Computed values

With r²SCAN, we obtain for monoclinic InSbSe2 [C2/c] an enthalpy of formation of -0.33 eV/atom. Calculations on tetragonal ordered ZnS0.5Se0.5 [I4_1/amd] with GGA-PBEsol yield an enthalpy of formation of -0.46 eV/atom. Calculations on rhombohedral Au3Ca2P [R-3m] with LDA (remark: doubtful: it includes the strain energy of another functional's geometry) yield an enthalpy of formation of -0.63 eV/atom. With MACE-MPA-0 (machine-learned potential), we obtain for monoclinic Cu3AgSe2 [C2/m] an enthalpy of formation of -0.06 eV/atom.